Computed values

crystal, system, theory, remark, result
the reaction SiClI* → SiI* + Cl* on Ni-terminated δ-Ni2Si(100) (axes b < a < c), -, RPBE//rev-vdW-DF2, not checked against measurements; an adsorbate has partly split; a bond is so stretched that an adsorbate may be little more than its pieces, "surface reaction energy ΔE, each adsorbate in its own cell 0.25 eV"
otherwise hydrogen-terminated Ge(001) 2x1 surface, "reaction SiH3* + H* → SiH2* + H2(g) (elimination from an adsorbed fragment; the group's H leaves with the other site's H) at the two atoms of one dimer (Ge-SiH3 and Ge-H), 2.56 nm² cell", HSE06-D3(BJ)//r2SCAN+rVV10, not checked against measurements, "energy of reaction to the separated products, best of the sites examined 1.28 eV"
elementary step Al(CH3)Cl2* → Al(CH3)Cl* + Cl* at the Al/Rh-terminated (110) surface of RhAl, -, RPBE//rev-vdW-DF2, this method puts whole depositions too far uphill, "surface reaction energy ΔE, each adsorbate in its own cell -0.10 eV"
the reaction Si2H6* → SiH3SiH2* + H* on Si-terminated MnP-type RhSi(011) (axes b < a < c), -, r2SCAN+rVV10//rev-vdW-DF2, not checked against measurements; an adsorbate has partly split, "surface reaction energy ΔE, each adsorbate in its own cell -1.19 eV"
β-Si3N4(0001) with 6.0 surface NH2 and 6.0 surface NH species per square nanometre, "reaction N-H* + SiMe3(NEt2) → N-SiMe3* + HNEt2 (first ligand exchange), 1.50 nm² cell", ωB97M-V//r2SCAN+rVV10 with a CCSD(T) cluster correction, not checked against measurements; the by-product is still bonded, "energy of reaction from isolated reactants to adsorbed products, before any product desorbs 0.97 eV"
the reaction CH2CCH* → CH2CC* + H* on Mo/N-terminated β-Mo2N(001), -, rev-vdW-DF2, not checked against measurements; the program warned about an electronic state, "surface reaction energy ΔE, each adsorbate in its own cell -0.20 eV"
bare W(110), "reaction HfCp2Me2 → Hf(C5H5)2Me* + Me* (HfCp2Me2 = bis(cyclopentadienyl)dimethylhafnium) at a full inhibitor layer of pyridine (bound by pyridine → C5H4N* + ½ H2; 4.7 per nm²), less one molecule per cell,, 1.48 nm² cell", optB88-vdW//r2SCAN+rVV10, "not checked against measurements; a product has no bond to the surface, and might desorb", ΔEr for forming the adsorbed products from the non-interacting reactants 0.44 eV
a-SiO2 in the dried state (surface concentration of free OH: 1.4/nm²) with Si sites that are strained and exposed, "reaction RuO4 → RuO4* (with its Ru=O added across a bond of the surface's Si, which opens), 1.45 nm² cell", r2SCAN+rVV10, not checked against measurements; one patch of a glass that a learned potential made; the slab has a lower form, ΔEr for forming the adsorbed products from the non-interacting reactants -1.03 eV